We ran RPBE ΔSCF on r²SCAN+rVV10 geometries on a surface Ru atom (bonded to 9 Ru, and to N and C of the adsorbate; 0.1 Å above the adsorbate-free surface's top heavy atom; one of 2 alike) beside intact adsorbed 1,2,4-triazole on bare Ru(0001) (coverage 0.99 per nm²) (remark: its lab check passed, but had no case like this) and found that its ruthenium 3d5/2 electron binding energy below the Fermi level after calibration against a single experimental peak is 279.76 eV and its ruthenium 3d5/2 core-electron binding energy shift (ΔCEBE) from the same level in the substrate is -0.24 eV.